First-principles data

Si-O bond breaking by H₂O₂(aq), without O-O scission, in SiO₂ modeled as a Si(OSiH₃)₂(OH)-OSiH₃ cluster, 3 additional explicit water molecules, 1 M etchant, associative pathway, not the lowest path found | PBE0-D3(BJ)/SMD//B3LYP-D4 (remark: this method missed its lab check) | Gibbs free energy barrier at 25 °C (largest rise from the reactants or any preceding minimum): 91.5 kJ/mol
aqueous Si-O bond rupture in the Si(OSiH₃)₂(NH₂)-OSiH₃ cluster model of Si oxynitride with HF₂⁻ as the etching species, 3 extra explicit H2O, [etchant] = 1 M, associative pathway | r2SCAN-D4/SMD//B3LYP-D4 (remark: this method missed its lab check; probably overstates the barrier, as another protonated group would leave first) | Gibbs free energy barrier at 25 °C (largest rise from the reactants or any preceding minimum): 66.4 kJ/mol | log10 of the pseudo-first-order Eyring rate constant per bond in s⁻¹ at 25 °C and 1 mol/L etchant: 1.2
aqueous Si–N bond cleavage in Si(NHSiH₃)₂(OH)-NHSiH₃ (Si3N4 cluster model) by H2O with the assistance of H₂SO₄, explicit solvation by 3 extra waters, 1 molar etchant in preassociated form, associative channel, distinct from the lowest channel identified | ωB97M-V/SMD//B3LYP-D4 (remark: this method missed its lab check; ωB97M-V's Si-N barriers are far below those from measured etch rates) | Gibbs free energy barrier at 25 °C (largest rise from the reactants or any preceding minimum): 32.3 kJ/mol
aqueous cleavage of the Ti-N bond of Ti(NH2)3-NHTi(NH2)3 (a cluster model of a nitrogen-rich nitride of Ti) by OH⁻, hydrolysis reaction, 3 additional explicit waters, etchant concentration 1 mol/L | ωB97M-V/SMD//B3LYP-D4 (remark: this method missed its lab check; the metal has fewer neighbors than in many solids, so may react far more easily than its film; the metal may hold too few waters; ωB97M-V's barriers on metals are below measured ones; forms with a further bridge, which can be much lower, were left out) | Gibbs free energy barrier at 25 °C (largest rise from the reactants or any preceding minimum): 31.2 kJ/mol | log10 of the pseudo-first-order Eyring rate constant per bond in s⁻¹ at 25 °C and 1 mol/L etchant: 7.3
SiF₃–OSi(OSiH₃)₃ + H2O (aqueous Si–O cleavage, SiO₂ cluster model), microsolvated by 3 additional waters, in pure water, associative channel | r2SCAN-D4/SMD//B3LYP-D4 (remark: this method missed its lab check) | Gibbs free energy barrier at 25 °C (largest rise from the reactants or any preceding minimum): 36.5 kJ/mol | log10 of the per-bond transition state theory rate in s⁻¹ at 25 °C in pure H2O: 6.4
Si–Si oxidation by HO₂⁻(aq) in silicon modeled as the Si(SiH₃)(OH)₂-SiH₃ cluster, extra explicit H2O: 3, etchant: 1 mol/L, reaction type: multistep oxidation | DLPNO-CCSD(T)/CBS//B3LYP-D4 plus ωB97M-V/SMD solvation (remark: this method missed its lab check) | Gibbs free energy barrier at 25 °C (largest rise from the reactants or any preceding minimum): 32.6 kJ/mol | log10 of the pseudo-first-order Eyring rate constant per bond in s⁻¹ at 25 °C and 1 mol/L etchant: 7.1
the aqueous cleavage of the Si-O bond of Si(OSiH3)2F-OSiH3 (a cluster model of SiO2) by F⁻, 3 further explicit waters, etchant at 1 mol/L, an alternative to the lowest path found, associative path | ωB97M-V/SMD//B3LYP-D4 (remark: this method missed its lab check) | Gibbs free energy barrier at 25 °C (largest rise from the reactants or any preceding minimum): 78.9 kJ/mol
the aqueous cleavage of the Si-O bond of Si(OH)3-OSi(OH)3 (a cluster model of SiO2) by OH⁻, 2 further explicit waters, etchant at 1 mol/L, associative path | DLPNO-CCSD(T)/CBS//B3LYP-D4 plus ωB97M-V/SMD solvation (remark: this method missed its lab check) | Gibbs free energy barrier at 25 °C (largest rise from the reactants or any preceding minimum): 47.8 kJ/mol | log10 of the pseudo-first-order Eyring rate constant per bond in s⁻¹ at 25 °C and 1 mol/L etchant: 4.4